## tetragonal ordered Ba0.25Sr0.75Al2 [P4/mmm]
a learned potential, which relaxed it where DFT didn't results
volume after relaxation with a machine-learning potential only: 27.09 Å^3/atom
ML-potential formation energy at its own relaxed geometry: -0.252 eV atom⁻¹
energy above hull after MLIP-only relaxation: 56 meV atom⁻¹